r²SCAN+D3(BJ) run on antifluorite Mg2C, Pd replacing Mg, 1 in 32 (remark: doubtful: it includes the strain energy of another functional's geometry) finished: substitutional energy = 2.01 eV
r2SCAN run on Nb8Mn (space group I4/mmm), (100) surface, 4.8 Å film finished: density of states within about 0.2 eV of the Fermi energy = 1.128 states/eV per atom
r2SCAN run on Ta2Nb7 (space group C2/m), (010) surface, 9.3 Å film (remark: doubtful) finished: density of states within about 0.2 eV of the Fermi energy = 1.380 states/eV per atom
PBEsol run on CdS (space group P4_2/mnm, no. 136), (100) surface, 10.6 Å film finished: surface formation energy = 0.29 J/m^2
mBEEF run on Hf5VC2N4 (space group P3m1), neutral Hf-on-V antisite, 48-atom cell (remark: doubtful: the cells may differ in a second way, such as a distortion that only some of them made, so their differences needn't come from the stated change) finished: density of states within about 0.4 eV of the Fermi energy = 0.285 states/eV per atom
LDA run on ordered In0.5Ga1.5NAs (space group R3m, no. 160), (11-20) surface, 5.4 Å film finished: E_vac − E_VBM = 5.06 eV
PBEsol+DMFT run on L21 MnCo2Al, Au replacing Co, 1 in 16 finished: maximum PM-phase persistent d-shell moment = 3.302 μ_B, largest unscreened (instantaneous) d-shell local moment = 3.508 μ_B
PBEsol run on TaCo5 (space group Cmmm, no. 65) finished: lowest optical-branch frequency at the BZ center (negative for an imaginary mode) = 134.7 cm^-1
MACE-MPA-0 (machine-learned potential) run on ordered Sn0.5Si0.5 (space group P6_3/mmc, no. 194) finished: formation energy = 0.13 eV per atom
MACE-MPA-0 (machine-learned potential) run on ZrPtGa2 (space group Pnma, no. 62) (remark: without LO-TO splitting) finished: top zone-centre optical mode = 230 cm^-1
PBEsol+DMFT run on MnFe2Si (space group Fm-3m) finished: calculated band gap = 0.00 eV
HSE06 run on Li2ScMnSe4 (space group P2/m), Bi substituting for Se (next to 3 Li, 2 Mn and 1 Sc), 1 in 16 (remark: doubtful: it includes the strain energy of another functional's geometry) finished: substitutional energy = 1.95 eV
PBEsol run on YNi2Cu4, (101) film, about 8 Å thick (on the ordered crystal's own axes), with Ag for the outermost Cu finished: E_vac − E_F = 4.64 eV
r2SCAN run on HfZr5GaBi2 (space group Amm2, no. 38) finished: transverse wave speed c_T in a polycrystalline solid = 2.489 km s⁻¹, Θ_D (elastic) = 291.6 K
HSE03 run on Zr3In2Al (space group P4/mmm), Sn substituting for Al, 1 in 4 finished: density of states within about 0.4 eV of the Fermi energy = 0.537 states/eV per atom
BEEF-vdW run on B2 PdIn finished: density of states within about 0.4 eV of the Fermi energy = 0.393 states/eV per atom
r2SCAN run on Cd5HgS3Se3 (space group P3m1, no. 156), neutral Cd interstitial, 36-atom cell, from the pure elements finished: defect formation energy = 0.72 eV
r²SCAN-L run on YIrZn (space group Cmcm, no. 63), (100) surface, 8.3 Å film finished: E_vac − E_F = 3.32 eV
PBEsol run on ordered Hf0.5Zr0.5NiGe2 (space group P4mm, no. 99), Y replacing Zr, 1 in 4 finished: substitutional energy = 0.14 eV
PBEsol run on Ag5InSn (space group C2/c, no. 15), Hg replacing In, 1 in 4 finished: density of states within about 0.4 eV of the Fermi energy = 0.256 states/eV per atom
HSE06 run on TiPd4Al3 (space group R-3m, no. 166), neutral Al vacancy (site 2 of 2), 32-atom cell finished: density of states within about 0.4 eV of the Fermi energy = 0.371 states/eV per atom
r²SCAN+rVV10 run on chalcopyrite AgAlSe2 (space group I-42d), Co substituting for Al, 1 in 8 finished: cell spin magnetic moment = 3.926 μ_B, maximum site-projected spin moment = 2.491 μ_B
r²SCAN+rVV10 run on Ni6Zn2N (space group Fm-3m, no. 225), (111) surface, 8.3 Å film finished: E_vac − E_F = 5.44 eV
PBEsol run on CaTiF6 (space group C2/m, no. 12) finished: calculated maximum gap around the Fermi energy = 4.888 eV, calculated gap between the highest occupied and lowest unoccupied levels = 4.888 eV
vdW-DF2 run on ordered Cs0.5Rb0.5CdSb (space group P4mm, no. 99), Li replacing Cd, 1 in 8 (remark: doubtful: it includes the strain energy of another functional's geometry) finished: substitutional energy = -0.77 eV
rVV10 run on CoAsO4 (space group C2/m, no. 12), isolated sheet, 4 layers finished: E_vac − E_CBM = 6.20 eV
r2SCAN run on Ca2Cu3ZnGe4 (space group P-4m2, no. 115), neutral antisite Cu on the Ge sublattice (site 2 of 3), 30-atom cell finished: average outward movement of the atoms coordinating the defect site = 0.019 angstrom, largest displacement of a host atom = 0.105 angstrom
PBEsol run on FePtPdCu (space group I-4m2), neutral Pd-on-Pt antisite, 32-atom cell finished: density of states within about 0.4 eV of the Fermi energy = 0.564 states/eV per atom, spin polarisation in the vicinity of the Fermi level = -43.37 %, cell spin magnetic moment = 30.76 μ_B, maximum site-projected spin moment = 3.200 μ_B
vdW-DF-cx run on SrHOI (space group Pnma), (110) surface, 9.2 Å film finished: E_vac − E_CBM = 1.81 eV
HSE06 run on ordered Si0.5Ge0.3125Sn0.1875 (space group P1, no. 1), neutral Si vacancy (site 6 of 8), 32-atom cell finished: density of states within about 0.4 eV of the Fermi energy = 0.139 states/eV per atom
PBEsol run on L21 TiMn2Ge, (110) surface, 6.1 Å film (remark: doubtful) finished: E_vac − E_F = 4.57 eV
r2SCAN run on RhSbS3, Ni replacing Rh in a sheet, 1 in 8 finished: E_vac − E_F = 5.36 eV